Computed values

| compound | space group | functional | bulk modulus B<sub>0</sub> [GPa] |
|---|---|---|---|
| Li<sub>2</sub>CdSiO<sub>4</sub> | Pmn2<sub>1</sub> | r2SCAN meta-GGA | 90 |
| CaAgNiF<sub>6</sub> | C2/c | r²SCAN+U | 67 |